Calculated properties

Task: estimate the sX-LDA result for the (11-20) face of ordered SrAuP0.5As0.5 (P-6m2) (4.4 Å thick) (remark: doubtful: it includes the strain energy of another functional's geometry).
Answer: specific surface energy 0.9 J m⁻²

Task: estimate the DFT-r2SCAN result for Fe substituting for W (Fe_W) in tetragonal tungstia (P4/nmm) (doped with 12.5% iron).
Answer: lattice parameter a 5.297 Å, lattice constant c 3.917 Å, mean dopant-site bond length (CN = 5) 1.803 Å and relative change in mean atomic volume -1.958 %

Q: What does DFT-PBEsol give for PuPt5 (Cm)?
A: The lattice parameter a is 9.083 Å, the b-axis length is 5.244 Å and the lattice constant c is 5.253 Å.

Q: What does BEEF-vdW give for the (11-20) face of MgLa2HfO6 (R-3) (8.6 Å thick)?
A: The electron affinity is 2.6 eV.

Q: What does DFT-r2SCAN give for NbCuSn (Pnma)?
A: The lattice parameter a is 6.645 Å, the b-axis length is 3.910 Å, the lattice constant c is 7.894 Å, the D_calc is 8.913 g/cm³, the average nearest-neighbour interatomic distance is 2.589 Å and the minimum interatomic distance is 2.487 Å.

Task: estimate the r2SCAN+D3(BJ)-ATM result for the neutral Ga vacancy (V_Ga) in Ti6CuGa2 (P-62m) (27-atom supercell, elemental reference states).
Answer: formation enthalpy 3.2 eV

Task: estimate the HISS result for Y3CuAl3Ge2 (P31m).
Answer: mean density of states in a window of roughly ±0.4 eV centred on EF 0.306 states/eV per atom

Task: estimate the DFT-HSE06 result for Pt14BiSi20 (P1) (pair in the far arrangement).
Answer: mean density of states in a window of roughly ±0.4 eV centred on EF 0.216 states/eV per atom

Q: What does r2SCAN+SOC give for Ti substituting for Sc in Sc2NiAl8 (P4/mmm) (1 in 8)?
A: The energy of substitution is 0.4 eV.

Q: What does DFT-HSE06 give for the neutral O vacancy (V_O) in La9In3O2 (P-3m1) (28-atom supercell, elemental reference states) (remark: doubtful: it includes the strain energy of another functional's geometry)?
A: The formation enthalpy is 6.2 eV.

Q: What does DFT-PBEsol give for a neutral Pd antisite on the vanadium site (Pd_V) in VPd5Au2 (I4/mmm) (calculated in a cell of 32 atoms) (remark: doubtful: it relaxed to a cell whose proportions differ from the given one's by over 8%)?
A: The mean density of states in a window of roughly ±0.4 eV centred on EF is 0.903 states/eV per atom.

Task: estimate the TM result for Ca substituting for La (Ca_La) in SrLaCu2Sb2 (P-3m1) (substituted fraction x = 1/4).
Answer: mean density of states in a window of roughly ±0.4 eV centred on EF 0.398 states/eV per atom